clean Mo(110) surface, surface Mo atom (bonded to 10 Mo, and to N and Si of the adsorbate; 0.2 Å above the adsorbate-free surface's top heavy atom; one of 2 alike) beside intact adsorbed SiH2(NHtBu)2, θ = 0.65 nm⁻²
functional: r2SCAN ΔSCF on r2SCAN+rVV10 geometries
remark: its lab check passed, but had no case like this; at best metastable, as a reacted form is lower
E_B(Mo 3d5/2) (E_F = 0, calibrated to one experimental line): 227.83 eV
Mo 3d5/2 BE shift from the substrate signal: -0.06 eV
initial-state component of the Mo 3d5/2 binding energy shift with respect to the substrate line: 0.10 eV
final-state relaxation term in BE(Mo 3d5/2) − BE(substrate Mo 3d5/2): -0.16 eV